Calculated properties

Within r2SCAN+SOC, CaLa4N4(001) [I4/m] (10.5 Å thick film) is found to have an electronic DOS in a window of about ±0.2 eV centered on the Fermi energy of 0.376 states/eV per atom. The (100) surface of TiPtSi2 [Pmn21] (6.0 Å film) was studied in DFT-PBEsol, where its workfunction equals 4.62 eV.